- S at the Σ9 symmetric tilt GB in fcc Rh with boundary plane (114) and tilt axis [1-10], number of solute atoms per unit GB area = 0.82 nm⁻²: RPBE (remark: the same calculation in r2SCAN missed its lab check) solute segregation energy from its most stable site in bulk Rh to the most favourable segregation site (negative for exothermic segregation) -0.87 eV